First-principles data

HSE06 predicts that Cd$_{2}$SeTe$_{2}$Zn (Cm) has a shortest interatomic distance of 2.466 Å.